Computed values

1. Fe₃GeS₄O [P6̄m2], with the lattice vectors of V₃GeS₄O: PBEsol electronic DOS in a window of about ±0.2 eV centered on the Fermi energy 1.069 states/eV per atom, spin polarisation near the Fermi level -50.82 %, largest atomic spin magnetic moment 3.194 Bohr magnetons